Co (0001), bare, reaction CoCp2 → C10H9Co* + H* (by C-H scission; CoCp2 = bis(cyclopentadienyl)cobalt) at a full inhibitor layer of aniline (bound by aniline → C6H6N* + ½ H2; 2.0 per nm²), 1.47 nm² supercell by optB88-vdW//r2SCAN+rVV10 (remark: not checked against measurements; an unconfirmed saddle; its electronic state is in doubt; the inhibitors move aside, over an unknown barrier) => energy barrier with respect to the adsorbed state 1.05 eV
amorphous HfO2 with 6.7 OH per nm², reaction O-H* + Hf(NMe2)4 → O-Hf(NMe2)3* + HNMe2 (Hf(NMe2)4 = tetrakis(dimethylamido)hafnium) at a full inhibitor layer of iodoethane (bound by EtI → C2H5* + I*; 1.7 per nm²), less one molecule per cell,, 1.19 nm² cell, gas at 10 Pa by transition-state theory on r2SCAN+rVV10 (remark: not checked against measurements; one patch of a glass that a learned potential made; other bonds change too; with estimated vibrations) => log10 of the net rate per site in s⁻¹ at 150 °C, for this reaction in the absence of competing ones 4.1, log10 of the net rate per site in s⁻¹ at 250 °C, for this reaction in the absence of competing ones 3.9, log10 of the net rate per site in s⁻¹ at 350 °C, for this reaction in the absence of competing ones 2.7
gas-phase dissociation Ru(allyl)I(CO)2⁺ → RuI(CO)2⁺ + allyl by ωB97M-V//ωB97X-D3(BJ) (remark: not checked against measurements) => dissociation energy at 0 K 2.95 eV
MgZr2 (R-3m) by PBEsol + Boltzmann transport with electron-phonon scattering (remark: the same calculation in r2SCAN missed its lab check on Hall coefficients for a constant mean free path; so anisotropic that a polycrystal's value can lie far from the mean; the functionals disagree on the Hall coefficient's sign) => low-field Hall coefficient R0 for H ∥ a at T = 295 K 2.97 ×10⁻¹⁰ m³/C, low-field ordinary Hall coeff. (295 K, B ∥ c, n-type negative) -3.78 ×10⁻¹⁰ m³/C, ordinary Hall coefficient R0 in the weak-field limit at 295 K, averaged over directions (negative for electron-like carriers) 0.719 ×10⁻¹⁰ m³/C, phonon-limited Hall mobility at 295 K from direction-averaged transport coefficients 1.5 cm²/(V s)
reaction Ru(acac)* + H* → Ru* + Hacac* on Ru(0001), Hacac: acetylacetone (enol), acac: acetylacetonate by optB88-vdW//rev-vdW-DF2 (remark: the same calculation in rev-vdW-DF2 missed its lab check) => reaction barrier referenced to the separately adsorbed reactants 1.82 eV
amorphous In-Ga oxide (In:Ga = 3:1), O atom (bonded to 3 In and 1 Ga; 3.76 Å from the defect) at an O vacancy (charge +2; the missing O was bonded to 3 In; nearest metals In at 2.2 Å, In at 2.3 Å, In at 2.3 Å, In at 3.6 Å and In at 3.6 Å) by r2SCAN (remark: not checked against measurements; a learned potential made the glass; without the cell's charged background, about 0.2 eV higher per unit of positive charge; with the core hole its sign may differ) => O 1s binding energy shift without final-state effects, relative to the O average in the defect-free film 0.14 eV, initial-state O 1s core-level shift (CLS) from the same atom's binding energy in the pristine structure 0.00 eV
ZnInGaO4 (indium gallium zinc oxide) (R3m), Gd-for-In substitution by r2SCAN => nearest-neighbour Gd–O distance, charge state 0 2.28 angstrom, magnitude of the Gd displacement from its lattice site for defect charge 0 0.19 angstrom
non-crystalline In–Ga–Zn oxide with [In]:[Ga]:[Zn] = 2:1:1, O atom (bonded to 2 Ga and 1 Zn; 3.64 Å from the defect) at an O vacancy (charge +2; the missing O was bonded to 2 In and 1 Zn; nearest metals In at 2.5 Å, In at 2.5 Å, Zn at 2.6 Å, Ga at 2.7 Å and Ga at 3.4 Å) by r2SCAN (remark: such values missed their lab check; a learned potential made the glass) => ¹⁷O quadrupolar coupling constant C_Q 4.81 MHz, asymmetry ηQ of the quadrupole coupling tensor 0.73
In_Al at the 180° domain wall parallel to (10-10) in hexagonal wurtzite AlN, IDB* boundary (zigzag), defect carrying charge 0, sheet density of one defect per 185 Å², wall translated with a flat profile by r2SCAN+rVV10 (remark: not checked against measurements) => energy barrier for the DW to step through the point defect, easy direction of motion 6.143 eV, harder-direction activation barrier for a domain-wall step across the defect 6.230 eV, overall energy barrier for the domain wall to pass the defect, easier direction 6.308 eV, maximum cumulative energy rise as the domain wall passes the defect, harder direction 6.318 eV, barrier to domain-wall motion in the defect-free reference, same wall area 6.034 eV
wurtzite BeO (P63mc), interstitial Si, in the growth that favours it most, with chemical potentials relative to the elements of 0 eV for Si by r2SCAN with HSE06 band edges (remark: a lower state may be missing; not checked against measurements) => defect formation energy ΔHD,q (q = +1, EF = EV) 7.11 eV, defect formation energy ΔHD,q (q = 0, EF = EV) 13.23 eV, defect formation energy ΔHD,q (q = -1, EF = EV) 19.85 eV, defect formation energy ΔHD,q (q = -2, EF = EV) 27.18 eV
CH3C(CH2)(CH3)N(a) → CH3C(CH3)N(a) + CH2(a) on the molybdenum (321) surface by rev-vdW-DF2 (remark: this method missed its lab check) => activation energy from the adsorbed reactant 0.84 eV
Cu (111), bare, RuO4 adsorbed on a full inhibitor layer of aniline (bound by aniline → C6H6N* + ½ H2; 5.4 per nm²), less one molecule per cell,, 1.48 nm² supercell by transition-state theory on r2SCAN+rVV10 (remark: not checked against measurements; it binds more strongly between the inhibitors; the adsorbed precursor is ionized, so this holds only at about one per cell; with estimated vibrations) => Arrhenius Ea for molecular desorption at 250 °C 0.58 eV, log10 of the pre-exponential for desorption of the adsorbed molecule without reaction, in s⁻¹, at 250 °C 15.4, base-10 logarithm of the rate constant for desorption of the intact molecule in s⁻¹ at 150 °C 8.5, base-10 logarithm of the rate constant for desorption of the intact molecule in s⁻¹ at 250 °C 9.8, base-10 logarithm of the rate constant for desorption of the intact molecule in s⁻¹ at 350 °C 10.7
isolated slab of 2 cation layers cleaved from bulk rutile GeO2 (P42/mnm) along the (110) plane, adsorbate-free by r2SCAN+rVV10 (remark: not checked against measurements) => surface stress f along the 2.88 Å cell axis (f > 0 for tension) 4.89 N/m, surface stress f⊥ (perpendicular to the 2.88 Å cell edge, positive for tension) -0.38 N/m, magnitude of the surface shear stress along the 2.88 Å cell edge 0.00 N/m
non-crystalline In-Zn oxide of metal composition In:Zn = 1:1, In atom (bonded to 6 O; to 5 O without the defect; 2.80 Å from the defect) at interstitial H (charge -1; as a hydroxyl; nearest metals Zn at 2.7 Å, In at 2.7 Å, In at 2.8 Å, Zn at 2.8 Å and In at 3.0 Å) by HSE06 on r2SCAN geometries (remark: such values missed their lab check, which had only other elements; a learned potential made the glass; it may ionize in a larger cell; metals trap two of the electrons, and in HSE06 such forms are almost never as stable as charge +1; includes a lasting rearrangement of the glass) => ¹¹⁵In NMR quadrupolar coupling parameter C_Q 242 MHz
gas-phase reaction Sn(NCO)4 → Sn(NCO)3 + NCO by PBE0-D3(BJ) (remark: not checked against measurements) => bond dissociation enthalpy (BDE) at 298 K 338.0 kJ mol⁻¹, ΔS of reaction at T = 298 K and p = 1 bar 150 J/(mol K)
silicon-I, C interstitial paired with substitutional Ge, charge -1, Cs symmetry, local vibrational mode: the 2nd highest of 2 by HSE06 at r2SCAN's lattice => vibrational wavenumber in the harmonic approximation using a cell with 64 sites and a single k point 872 cm-1